According to HSE06 ΔSCF on r²SCAN geometries, an In atom (with a share of the trapped electrons; neighbours O at 2.13, 2.15, 2.24, 2.31 and 2.52 Å; nearest metal In at 2.87 Å; 5.05 Å from the defect) at interstitial H (charge -1; as a hydroxyl; nearest metals Ga at 2.4 Å, Ga at 2.4 Å, Zn at 2.6 Å, Zn at 3.1 Å and Zn at 3.1 Å) in InGaZnO₄ with an amorphous structure (remark: not checked against measurements; a learned potential made the glass; metals trap two of the electrons, and in HSE06 such forms are almost never as stable as charge +1; includes a lasting rearrangement of the glass; without the cell's charged background, about 0.2 eV higher per unit of positive charge) has an In 3d core-level shift (CLS) from the mean In binding energy in the pristine film of -0.22 eV.